Calculated properties

formula & space group & method & remark & highest optical phonon frequency at Γ [1/cm] \\
\hline
Co1 Pt1 Si2 & Pmc21 & MACE-MPA-0 (machine-learned potential) & without LO-TO splitting & 392 \\